Simulation summary

RPBE predicts that the (100) RhTe2 surface [Pa-3] (slab: large) has an adsorption energy of H by RPBE of -0.05 eV, an adsorption energy of CH3 by RPBE of 1.08 eV and an adsorption energy of H less that of CH3 by RPBE of -1.13 eV.

HSE gives TaInF6 [Ia-3] a calculated band gap of 4.63 eV.

r²SCAN predicts that the (0001) Zr5Hf2B4N4 surface [R3m] has a surface energy of 2.60 J/m².

r²SCAN predicts that the (10-10) Zr3AlN2 surface [P63/mmc] has a work function of 3.34 eV.

r²SCAN gives a neutral Al vacancy in Ti2Cr2AlC3 [P63/mmc] (Al-rich) a defect formation energy of 2.54 eV.

r²SCAN gives SrNbCN [P4/nmm] an energy of formation of -0.85 eV per atom.

r²SCAN+rVV10 gives the (103) PdLu2 surface [I4/mmm] a work function of 3.46 eV.

r²SCAN+rVV10 gives In2SbAs [Pna21] a net moment of 0.00 μB per atom.

r²SCAN predicts that AlNiTa [Cmcm] has a root-mean-square Fermi velocity of 2.20 10⁵ m/s.

r²SCAN predicts that Os4Ta3Li [P4/mmm] has a net moment of 0.00 μB per atom.

r²SCAN predicts that the (111) V16PdAg8Ca3O48 surface [P4] (remark: may be polar) has a surface energy of 0.71 J/m².

r²SCAN predicts that Mn2Co2CuSb2 [P-4m2] has a volume of 15.7 Å³ per atom.

r²SCAN gives Tm5SiS5 [C2/m] a volume of 22.6 Å³ per atom.

GGA-PBEsol predicts that PtTi3C2 [P63/mmc] has a shear modulus of 101 GPa and a Young's modulus of 264 GPa.

r²SCAN predicts that Be3GePN5 [C2] has a shear modulus of 179 GPa and a Young's modulus of 425 GPa.

r²SCAN predicts that Tl2PdSnSe4 [I4/mcm] has a volume of 28.0 Å³ per atom.

r²SCAN+rVV10 predicts that BiLi2Cs [Pmmn] has a shear modulus of 10 GPa and a Young's modulus of 24 GPa.

r²SCAN+rVV10 gives the (010) surface of RbYGeO4 [Pnma] (remark: may be polar) a surface energy of 0.91 J/m².

r²SCAN predicts that Y5In4 [Pnma] has a bulk modulus of 59 GPa.

the study of doping limits (r²SCAN, against HSE06's band edges) gives Cu3Zn2TaO6 [C2/m] a n-type doping limit below the conduction-band bottom of 1.73 eV.

r²SCAN gives cubic VSrO3 [Pm-3m] a density of 5.47 g/cm³, an energy above competing phases of -15 meV/atom, a cohesive energy of 6.04 eV/atom and a states at Fermi level of 0.27 per eV per atom.

HSE gives BeMgTe2 [Pna21] a calculated least direct gap of 3.26 eV.

r²SCAN predicts that ε-ZrH2 has a density of 5.64 g/cm³, an energy above competing phases of -58 meV/atom, a cohesive energy of 4.09 eV/atom and a states at Fermi level of 0.18 per eV per atom. As measured, it has a density of 5.6 g/cm³ (298 K) and a cohesive energy of 4.19 eV per atom.

G₀W₀@r²SCAN (with r²SCAN's spin-orbit coupling added) predicts that W2K2O7 [Cmce] has a calculated least direct gap by G0W0 with spin-orbit coupling of 6.21 eV and a calculated excess of the least direct gap over the band gap by G0W0 with spin-orbit coupling of 0.01 eV.